Simulation summary

[r2SCAN] Sr2CaUO6 (P21/c): atomic volume = 15.2 Å³/atom
[PBEsol] YFe₂Si₂ (I4/mmm, no. 139): shear elastic modulus = 88 GPa, Young's modulus = 221 GPa
[r2SCAN] Ga₄SnO₇ (Pmn2₁, no. 31): density = 4.84 g cm⁻³, energy relative to competing phases = 95 meV per atom, cohesive energy per atom = 4.75 eV atom⁻¹
[AFQMC on the volume (with the RPA's size correction)] ZnBeO₂ (I-42d, no. 122): B0 (AFQMC) = 158 GPa, V0 (AFQMC) = 9.07 Å³/atom, relative AFQMC correction to the equilibrium volume = 1.2 %
[r2SCAN] Zr₂Ni₃ (Fdd2, no. 43): Fermi-level density of states normalized to its average on the emptier side = 0.728, average electronic DOS on the emptier side of EF = 0.90 per eV per atom
[HSE06] FeUO4 (Pbcn): calculated direct gap Eg^dir = 3.21 eV
[the RPA on the volume (on r²SCAN's orbitals)] Ce2PbH2 (I4/mmm): V0 (RPA) = 18.87 Å³/atom
[r2SCAN] Zr2CuSb3 (P-4m2): density = 7.62 g cm⁻³, energy relative to competing phases = 65 meV per atom, cohesive energy per atom = 4.33 eV atom⁻¹, Fermi-level density of states = 0.44 per eV per atom
[r2SCAN] β-FeB (Pnma, no. 62): density = 6.81 g cm⁻³, energy relative to competing phases = 20 meV per atom, Fermi-level density of states = 0.42 per eV per atom [measured: density = 6.75 g/cm³]
[r2SCAN] ErPtSi (Pnma): B0 = 147 GPa
[r2SCAN] Mn2Co3Al (P-3m1), (10-13) surface: surface energy σ = 2.51 J/m²
[r2SCAN] Fe₅Co₄Ge (10-17) (R-3m, no. 166): surface energy σ = 2.48 J/m²